Calculated properties

| formula | system | functional | distance from Zr to N (the 4 nearest N) [Å] | stretching force constant between Zr and N (the 4 nearest N) [eV/Å²] |
|---|---|---|---|---|
| wurtzite InN | zirconium substitutional on indium (Zr_In), defect charge of +1 | HSE | 2.08 | 10.3 |